Formula	Functional	Remark	0 K thermochemical threshold energy [eV]
dissociative (e,2e) reaction of gas-phase PHBr leading to neutral PH and the Br⁺ ion	B2GP-PLYP-D3(BJ)//ωB97X-D3(BJ)	not checked against measurements	14.34